Calculated properties

| crystal | symmetry | case | theory | net spin on the atom (in its Voronoi cell) [electrons] |
|---|---|---|---|---|
| diamond cubic Si | Fd-3m | C on Si's site next to interstitial Cr, charge 0, spin 2, about Cs symmetry, nucleus: Si with 3 Si at 2.31 to 2.36 Å and 1 Cr at 2.39 Å, 2.39 Å from the atom with the most spin | DD-PBE0 on HSE06 geometries | -0.061 |